Simulation summary

Ru [P63/mmc], isolated [10-10] nanowire with a diameter of 0.61 nm, made, periodic cell containing 10 atoms by RPBE on rescaled r2SCAN geometries (remark: functionals differ widely on its moments) -> density of states at the Fermi level 1.85 states/(eV atom)
Al2Ca [Fd-3m], randomly distributed Al_Ca substitutional defects, c = 5.9/100 per lattice site, or 18% relative to Ca sites only by r2SCAN on PBEsol geometries -> density of states at the Fermi level 0.41 states/(eV atom)
PtSi [Pnma], isolated 0.56 nm thick (100) slab, 8 atomic planes, both surfaces ending in Si 0.96 Å above the adjacent Pt plane as cut by PBEsol on rescaled r2SCAN geometries -> density of states at the Fermi level 0.602 states/(eV atom)
CuAl2 [I4/mcm], isolated [001] nanowire with a diameter of 0.65 nm, made, 11 atoms/cell, cell formula Al7Cu4 by r²SCAN (remark: partly reconstructed from the ideal cut) -> density of states at the Fermi level 0.387 states/(eV atom)
CoSi2 [Fm-3m], isolated [110] nanowire with a diameter of 1.63 nm, made, 63 atoms/cell, cell formula Co21Si42 by RPBE on rescaled r2SCAN geometries -> density of states at the Fermi level 0.433 states/(eV atom)
W [Im-3m], randomly distributed P_W substitutional defects, N_defects/N_sites = 3.0/100 by LDA on PBEsol geometries -> density of states at the Fermi level 0.47 states/(eV atom)
Ag [Fm-3m], isolated 4.03 nm thick (111) slab, thickness of 17 atomic planes by RPBE on rescaled r2SCAN geometries -> density of states at the Fermi level 0.280 states/(eV atom)
Ir [Fm-3m], free-standing 0.22 nm thick (111) film, 1 atomic layer by RPBE on rescaled r2SCAN geometries (remark: the relaxation wasn't fully converged) -> density of states at the Fermi level 2.26 states/(eV atom)
Al5W [P6322], randomly distributed W_Al substitutional defects, c = 6.2/100 per lattice site, or 8% relative to Al sites only by PBEsol -> density of states at the Fermi level 0.30 states/(eV atom)
TiSi2 [Cmcm], randomly placed Si atoms on Ti sites, 6.1 per 100 lattice sites, or 18% of the Ti sites by LDA on PBEsol geometries (remark: many defects may have changed form on relaxing) -> density of states at the Fermi level 0.31 states/(eV atom)
IrAl [Pm-3m], randomly located nitrogen interstitial defects (N_i), 6.1 per 100 host sites, initial site from a DFT search by r2SCAN on PBEsol geometries (remark: the interstitials may not be on their most stable site; many interstitials left their starting site; a cell changed shape, which a film might not allow; not fully relaxed) -> density of states at the Fermi level 0.19 states/(eV atom)
TaN [P-6m2], isolated 0.51 nm thick (10-10) slab, thickness: 4 atomic layers, surfaces: nonequivalent, top termination: Ta by RPBE on rescaled r2SCAN geometries (remark: a lower magnetic state may have been missed) -> density of states at the Fermi level 0.465 states/(eV atom)
MoSi2 [I4/mmm], isolated 1.13 nm thick (110) slab, slab of 5 atomic layers, ordered F adlayer (5.6 atoms/nm²) on the top surface by r²SCAN -> Fermi-level DOS normalized per conductor atom 0.242 states/(eV atom)
Rh [Fm-3m], isolated [110] nanowire with a diameter of 0.44 nm, made, periodic cell containing 3 atoms by r²SCAN (remark: the relaxation wasn't fully converged; magnetic here, unlike the bulk, perhaps spuriously) -> density of states at the Fermi level 1.25 states/(eV atom)
Nb [Im-3m], free-standing 0.99 nm diameter [111] nanowire, 12 atoms per repeat by r²SCAN (remark: the relaxation wasn't fully converged; magnetic here, unlike the bulk, perhaps spuriously; functionals differ widely on its moments) -> density of states at the Fermi level 1.00 states/(eV atom)
NiAl [Pm-3m], isolated 3.04 nm thick (110) slab, slab of 15 atomic layers, ordered N adlayer (8.6 atoms/nm²) on the top surface by r²SCAN (remark: the adsorbed layer is unstable against desorbing as molecules) -> Fermi-level DOS normalized per conductor atom 0.401 states/(eV atom)
TaAs [I41md], isolated 0.69 nm thick (100) slab, thickness of 4 atomic planes by PBEsol + non-self-consistent spin-orbit coupling on rescaled r2SCAN geometries -> density of states at the Fermi level 0.387 states/(eV atom)
ZrN [Fm-3m], isolated [111] nanowire with a diameter of 0.44 nm, made, 10 atoms/cell, cell formula Zr5N5 by RPBE on rescaled r2SCAN geometries -> Fermi-level density of states D(EF) after broadening (EF lying in the energy gap) 0.0047 states/(eV atom)
Ru2Al3 [I4/mmm], antisite disorder, long-range order parameter 0.50, where 1 is ordered and 0 random by r2SCAN on PBEsol geometries (remark: run without spin, though such a defect may be magnetic; a cell changed shape, which a film might not allow) -> density of states at the Fermi level 0.46 states/(eV atom), ΔE per atom with respect to the ideal crystal 0.297 eV/atom
NiSi [Pnma], randomly distributed Ni_Si substitutional defects, c = 6.2/100 per lattice site, or 12% relative to Si sites only by PBEsol (remark: many defects may have changed form on relaxing; a cell changed shape, which a film might not allow; not fully relaxed) -> density of states at the Fermi level 0.38 states/(eV atom)
Al3Sc [Pm-3m], isolated 4.95 nm thick (111) slab, thickness of 21 atomic planes by PBEsol on rescaled r2SCAN geometries -> density of states at the Fermi level 0.330 states/(eV atom)
WC [P-6m2], randomly distributed B_C substitutional defects, c = 2.9/100 per lattice site, or 6% relative to C sites only by r2SCAN on PBEsol geometries -> density of states at the Fermi level 0.19 states/(eV atom)
Au [Fm-3m], isolated 0.41 nm thick (100) slab, thickness of 2 atomic planes by RPBE on rescaled r2SCAN geometries -> density of states at the Fermi level 0.350 states/(eV atom)
amorphous Pt2Al3 (a-Pt2Al3), amorphized by a melt-quench cycle by LDA on PBEsol geometries (remark: a learned potential made the glass) -> density of states at the Fermi level 0.30 states/(eV atom), energy above the P-3m1 crystal 0.212 eV/atom
Al3Ti [I4/mmm], randomly located aluminum vacancy defects (V_Al), D0_22 phase, defects on 16% of Al sites, or 12.0 per 100 total sites by PBEsol (remark: the lattice partly rebuilt itself on relaxing; a cell changed shape, which a film might not allow; not fully relaxed) -> density of states at the Fermi level 0.67 states/(eV atom)
Mo3Si [Pm-3n], randomly placed Mo vacancies, 12.0 per 100 lattice sites, or 16% of the Mo sites by r2SCAN on PBEsol geometries -> density of states at the Fermi level 0.58 states/(eV atom)
Al3Ta [I4/mmm], site-exchange disorder, D0₂₂-type, Bragg-Williams order parameter 0.00, ordered: 1, random: 0 by LDA on PBEsol geometries (remark: a cell changed shape, which a film might not allow) -> density of states at the Fermi level 0.48 states/(eV atom), ΔE per atom with respect to the ideal crystal 0.221 eV/atom
Al3Ir [P63/mmc], antisite disorder, long-range order parameter 0.00, where 1 is ordered and 0 random by LDA on PBEsol geometries (remark: the perfect host distorts too; the lattice partly rebuilt itself on relaxing; a cell changed shape, which a film might not allow; not fully relaxed) -> density of states at the Fermi level 0.30 states/(eV atom), ΔE per atom with respect to the ideal crystal 0.219 eV/atom
Cu [Fm-3m], isolated 0.76 nm thick (110) slab, slab of 6 atomic layers, ordered O adlayer (5.5 atoms/nm²) on the top surface by RPBE on rescaled r2SCAN geometries -> Fermi-level DOS normalized per conductor atom 0.507 states/(eV atom)
Mo [Im-3m], isolated 2.23 nm thick (110) slab, thickness of 10 atomic planes by RPBE on rescaled r2SCAN geometries -> density of states at the Fermi level 0.726 states/(eV atom)
TaSi2 [P6222], randomly located oxygen interstitial defects (O_i), N_defects/N_sites = 3.2/100 by LDA on PBEsol geometries (remark: the interstitials may not be on their most stable site) -> density of states at the Fermi level 0.34 states/(eV atom)
Co [P63/mmc], isolated 0.43 nm thick (10-10) slab, 4-atomic-layer slab, Co-terminated on both sides with an unrelaxed first interlayer spacing of 0.71 Å by r2SCAN on rescaled PBEsol geometries -> density of states at the Fermi level 0.864 states/(eV atom)